DFT results

Crystal	System	Theory	Average linear lattice strain if the cell were allowed to relax [%]	Relative change in lattice parameter per unit dopant concentration [Å3]
GaAs (F-43m) with Pb replacing 3.12% of the Ga atoms (6.9×10²⁰ cm⁻³)	periodically doped with neutral impurities, r2SCAN cell parameters from before doping	r²SCAN	0.504	7.35